Computed values

Crystal & Space group & System & Method & Remark & Result & lab value \\
\hline
Ta2NbN3 & P-62m & -0.5% biaxial strain parallel to (0001) & PBEsol & - & calculated band gap Eg 0.00 eV & - \\
SnGeSi6 & R3m & - & PBE & - & B0 75 GPa & - \\
In2NAs & P3m1 & - & PBE & - & cell length a 3.937 Å; c-axis length 19.81 Å; volumetric mass density 5.967 g/cm³; average distance from each atom to its closest neighbor 2.337 Å; smallest first-neighbour distance of indium 2.176 Å; first-shell In bond distance (max.) 2.637 Å & - \\
Na2CuVF6 & P21/c & - & r2SCAN & - & largest atomic spin magnetic moment 1.870 μ_B & - \\
GeSi2O6 & C222 & +2.4% biaxial strain parallel to (100) & PET-OMat-S+D3(BJ) (machine-learned potential) & - & energy relative to the unstrained structure 8.719 meV atom⁻¹; direction-averaged in-plane stress σip (positive for tension) 3.949 GPa & - \\
WAs2 & I4/mmm & - & PBE & - & density of electronic states g(E) within roughly 0.2 eV on either side of the Fermi level 0.795 states/eV per atom; mean Fermi velocity ⟨vF⟩ 4.768 10⁵ m/s & - \\
RuIrCo & P3m1 & ε_[11-20] = -1%, uniaxial & PBEsol & - & magnetization M 0.00 μ_B/atom & - \\
CdF2 & - & free-standing 2D crystal, +1.6% uniaxial strain along the shortest lattice vector & r2SCAN & doubtful & hole effective mass mh* harmonically averaged over directions 1.984 m_e & - \\
SnSi5C6 & P3m1 & -1.5% biaxial strain in the (0001) plane & PBE & - & electron band mass 0.43 m_e & - \\
Pb3ZrHf2O9 & P-3m1 & - & PBE & - & electron band mass 0.28 m_e & - \\
HfSiC2 & P63mc & +1.6% biaxial strain in the (0001) plane & optB88-vdW & - & electron band mass 0.34 m_e & - \\
BiInSb4Te9 & - & sheet, -0.8% biaxial strain in its plane & PBE & - & hole effective mass mh* harmonically averaged over directions 0.363 m_e & - \\
GaS & P6_3mc & using the GaSe cell parameters & HSE06@PBE & - & calculated minimum vertical band gap 1.623 eV & unstrained GaS (P63/mmc): smallest direct gap 2.8 eV (298 K, approximate one-photon absorption edge) \\
Ni2GaAs & Pmn2_1 & ε_[010] = +2%, uniaxial & PBE & - & V/N 13.9 Å³/atom & - \\
CrFeCo4Ge2 & R-3m & +1% biaxial strain parallel to (0001) & PET-OMat-S (machine-learned potential) & - & energy relative to the unstrained structure 2.750 meV atom⁻¹; direction-averaged in-plane stress σip (positive for tension) 3.671 GPa & - \\
In4AuAlAs5P & Cm & - & HSEsol & - & calculated band gap Eg 0.00 eV & - \\